amorphous SiO2 with 4.1 OH per nm², band of the O-H stretch of hydrogen-bonded OH bonded to Si (the 2nd highest in wavenumber of 3 such; one mode per cell) at the reacting site before the step O-H* + (O)2Hf(NEtMe)2* → (O)3Hf(NEtMe)* + HNEtMe (earlier: Hf(NEtMe)4 binds at O-H and loses NEtMe as HNEtMe, then the grafted group loses NEtMe as HNEtMe to another O-H), 1.5 nm² cell by r2SCAN+rVV10 (remark: one small patch, and a learned potential made the glass) => mean length of the stretching bonds 0.972 Å, Cartesian force constant between the bond's two atoms (along the bond) 44.4 eV/Å², hydrogen-bond length from H to O 2.00 Å